1. Sc$_6$Rh$_8$Ir$_8$Ge$_7$ (Fm$\bar{3}$m): r2SCAN volume 16 Å³/atom
2. Mg$_2$Al$_2$Se$_5$ (P$\bar{3}$m1): r2SCAN+rVV10 formation energy -1.2 eV/atom
3. Ba$_2$SrAlN$_3$ (P2$_1$/m), without spin polarization: r2SCAN density 4.72 g/cm³, cohesive energy 4.30 eV/atom
4. Cu$_3$SnO$_5$ (Pna2$_1$): r2SCAN+U calculated least direct gap 1.67 eV
5. BaTi2O4 (Pnma): r2SCAN+U formation energy -3.1 eV/atom
6. CuNiRu$_2$O$_6$ (Pc): r2SCAN+U largest atomic moment 1.66 μB, magnetisation 0.00 T, size of the spin polarisation at Fermi level 0.00 %, lead of parallel spins over the best other order -19 meV per magnetic atom
7. Zn$_2$GaMoO$_5$ (P3m1): r2SCAN density 6.09 g/cm³, energy above competing phases 107 meV/atom, cohesive energy 4.61 eV/atom
8. CaSi2Sb (P2/c): r2SCAN formation energy -0.4 eV/atom
9. Ga$_2$RuO$_5$ (P2/m): r2SCAN formation energy -1.7 eV/atom
10. Ru$_3$Ge$_2$ (R$\bar{3}$m): r2SCAN formation energy 0.0 eV/atom
11. Zr$_2$Nb$_4$Mn$_7$(10$\bar{1}$4) (R$\bar{3}$m): r2SCAN surface energy 2.1 J/m2
12. BaCoGaN$_2$ (P1): r2SCAN volume 18 Å³/atom